When the (001) V2Rh3Ir3 surface in Amm2 (terminated by 2 Ir over VIr) is calculated with r2SCAN, the vacuum work function is 5.20 eV.
When the (101) CaPtSi3 surface in I4mm (terminated by a half-occupied layer of Ca over Si) is calculated with r2SCAN, the vacuum work function is 3.18 eV.
When the (101) Y2Ni2Ga surface in Immm (terminated by a half-occupied layer of Ga over Y) is calculated with r2SCAN, the vacuum work function is 3.13 eV.
When the (001) surface of Ti3WB4 in Pm (ending in half a plane of Ti over Ti, B, B and W) is calculated with r2SCAN, the vacuum work function is 3.77 eV.
When the (100) SiTe3 surface in Pnma (terminated by 2 Te over Te) is calculated with r2SCAN+rVV10, the vacuum work function is 5.01 eV.
When the (001) La3Ni2Ge4 surface in C2/m (terminated by Ge over La) is calculated with r2SCAN, the vacuum work function is 3.50 eV.
When the (010) Y5PtBi2 surface in Pnma (terminated by Bi over Y) is calculated with r2SCAN+rVV10, the vacuum work function is 3.66 eV.
When the (001) SrMgIn3 surface in I-4m2 (terminated by a half-occupied layer of Sr over In) is calculated with r2SCAN, the vacuum work function is 2.96 eV.
When the (210) Mg2Ir5GaB2 surface in P4/mbm (terminated by Mg over Mg and Ir3Ga) is calculated with r2SCAN, the vacuum work function is 4.33 eV.
When the (100) CoPd3Cu2 surface in P4/mmm (terminated by a half-occupied layer of CoCu2 over 3 Pd) is calculated with r2SCAN, the vacuum work function is 4.56 eV.
When the (20-1) Nd2AuP2O surface in C2/m (terminated by P over Au) is calculated with r2SCAN, the vacuum work function is 4.80 eV.
We ran r2SCAN on the (0001) PrPt4B surface in P6/mmm (terminated by PrPt2 over 3 Pt) and found that its vacuum work function is 4.42 eV.
When the (0001) ErMg2 Laves phase surface (terminated by Er over Mg) is calculated with r2SCAN, the vacuum work function is 3.44 eV.
We ran r2SCAN on the (101) surface of Zr2Sb in I4/mmm (ending in half a plane of Zr over Zr and Sb) and found that its vacuum work function is 3.17 eV.
When the (001) V2Al5Ge5 surface in Cmcm (terminated by Al over Ge) is calculated with r2SCAN, the vacuum work function is 4.72 eV.
We ran r2SCAN on the (111) Hf2Ga3 surface in Fdd2 (terminated by Ga over Ga and Hf) and found that its vacuum work function is 4.30 eV.
We ran r2SCAN on the (111) Heusler ScPd2Al surface (terminated by Pd over Al) and found that its vacuum work function is 4.32 eV.
When the (10-1) surface of Y2PdAu in P21/m (ending in Au over Y) is calculated with r2SCAN, the vacuum work function is 3.23 eV.
We ran r2SCAN on the (110) E-phase Mg3Cr2Al18 surface (terminated by 5 Al over 2 Al) and found that its vacuum work function is 4.21 eV.
When the (01-12) Zr2VMo3 surface in R-3m (terminated by Zr over 2 Mo) is calculated with r2SCAN, the vacuum work function is 3.48 eV.
We ran r2SCAN on the (111) CsCl-type SmCd surface in Pm-3m (terminated by a half-occupied layer of Cd over Sm) and found that its vacuum work function is 3.15 eV.
We ran r2SCAN on the (0001) Hf2Ta2Al3 surface in P6/mmm (terminated by 3 Al over Ta) and found that its vacuum work function is 4.48 eV.
When the (10-11) Y5Pt3 surface in P63/mcm (terminated by a half-occupied layer of Y over Pt) is calculated with r2SCAN, the vacuum work function is 3.14 eV.
We ran r2SCAN on the (10-11) TbMo6S8 surface in R-3 (terminated by a half-occupied layer of Tb over S) and found that its vacuum work function is 4.80 eV.
We ran r2SCAN+rVV10 on the (001) ordered InSb0.5As0.5 surface in P-4m2 (terminated by In over As) and found that its vacuum work function is 3.66 eV.
We ran r2SCAN on the (010) TbPt2Si surface in Pnma (terminated by TbSi over Pt) and found that its vacuum work function is 3.08 eV.
When the (001) Sc4TeS2 surface in Cmcm (terminated by Sc over S, Sc and S) is calculated with r2SCAN, the vacuum work function is 3.11 eV.
We ran r2SCAN on the (103) MnCo2Al3 surface in P4/mmm (terminated by MnCo2Al3 over MnCo2Al3) and found that its vacuum work function is 4.71 eV.
When the (10-10) surface of HoAgPb in P63mc (ending in AgPb over 2 Ho) is calculated with r2SCAN, the vacuum work function is 4.41 eV.
When the (111) Mg6Si2N surface in Fm-3m (terminated by Mg3Si over N) is calculated with r2SCAN, the vacuum work function is 3.94 eV.
When the (10-10) surface of LaPd2Ga3 in P6/mmm (ending in LaGa over Pd) is calculated with r2SCAN, the vacuum work function is 3.21 eV.
We ran r2SCAN on the (001) TiV7O12 surface in P1 (terminated by 2 O over TiV) and found that its vacuum work function is 3.58 eV.